Q: What does ωB97M-V//ωB97X-D3(BJ) give for the gas-phase dissociative ionization e⁻ + Rh(CO)(CNMe) → Rh(CO) + CNMe⁺ + 2 e⁻ (CNMe: methyl isocyanide) (remark: not checked against measurements)?
A: The thermochemical threshold Eth(0 K) is 13.09 eV.

Task: estimate the harmonic transition-state theory on RPBE//rev-vdW-DF2 result for dissociation of adsorbed SiH2I2 into SiH2I* and I* on Si-terminated NiSi2(111).
Answer: lg(k_rev/s⁻¹) at 300 °C, site-normalised, unit coverages 0.4 and base-10 logarithm of the reactive sticking coefficient at 300 °C -10.3

Task: estimate the PBEsol ΔSCF on r2SCAN+rVV10 geometries result for a C atom (in C2H6Al; bonded to 3 H and Al, and to Al of the surface) of reacted AlMe3 (split into C2H6Al (on Al and N) and CH3 (on Al)) on bare, unpassivated (10-10) AlN (surface concentration Γ = 1.08 nm⁻²) (remark: its lab check passed, but had no case like this; other products may be lower).
Answer: EB(C 1s) (adsorbate-free surface E_vac = 0, calibrated to one experimental line) 289.05 eV

Q: What does r2SCAN + SOC + Boltzmann transport with a constant mean free path give for LaPd2Al3 (P6/mmm) (r2SCAN structure) (remark: not checked against measurements)?
A: The transverse ordinary magnetoresistance Δρ/ρ0 (three-axis mean, B × mean free path = 100 T·nm) is 3.4 %, the transverse ordinary magnetoresistance Δρ/ρ0 (three-axis mean, B × mean free path = 1000 T·nm) is 66 %, the orbital LMR at B × MFP = 100 T nm (mean of three axes) is 1.3 % and the orbital LMR at B × MFP = 1000 T nm (mean of three axes) is 19 %.

Task: estimate the HSE result for Si on Ga's site next to interstitial O in InGaZnO4 (P2/m) (with its cations ordered, in its lowest form at each charge) (remark: the pair may not be bound; the supercell may bias an open shell's anisotropy; not checked against measurements).
Answer: sensitivity of the defect formation energy to biaxial tensile strain in the (001) plane, charge state +2, electron chemical potential at the VBM 176 meV/% and linear coefficient of E_f(ε) for uniaxial stress in the [100] direction, ε > 0 in tension, charge state +2, εF at the VBM 16 meV/%

Task: estimate the ωB97M-V//PBE0-D3(BJ) result for the gas-phase reaction SiPh(OMe)3 + HF → SiF(OMe)3 + C6H6 (remark: not checked against measurements).
Answer: ΔH_rxn at 298 K -143.3 kJ/mol, reaction free energy at 298 K and 1 bar -145 kJ/mol, reaction free energy at 500 K and 1 bar -148 kJ/mol and reaction free energy at 700 K and 1 bar -150 kJ/mol

Q: What does GGA-PBEsol give for [1-210](30-31) STGB of hcp Os (remark: not checked against measurements)?
A: The work of separation, W_sep is 5.82 J m-2.

Q: What does RPBE ΔSCF on r2SCAN+rVV10 geometries give for a surface Ti atom (bonded to 5 N, and to O of the adsorbate; 0.1 Å below the adsorbate-free surface's top heavy atom; one of 2 alike) beside reacted CF3COOH (split into C2F3O2 (on Ti) and H (on N)) on bare, unpassivated (100) TiN (surface concentration Γ = 0.86 nm⁻²) (remark: its lab check passed, but had no case like this; its calibration, in a metal, may not carry over; other products may be lower)?
A: The EB(Ti 2p3/2) (EF = 0, calibrated to one experimental line) is 454.93 eV.